How well do first-principles methods describe Na2Si2O5 (Pbcn)?

Density: lab: 2.48 g/cm³ (α, high-temperature orthorhombic); 2.47 g/cm³ (high-temperature form) | calculated: r²SCAN 2.51 g/cm³; HSE 2.48 g/cm³; r²SCAN+rVV10 2.54 g/cm³
Formation energy: lab: -589.22 kcal/mol, or -2.839 eV/atom (formation enthalpy, α, 298 K, form stable above 951 K) | calculated: HSE -2.614 eV/atom; r²SCAN+rVV10 -2.75 eV/atom; r²SCAN -2.723 eV/atom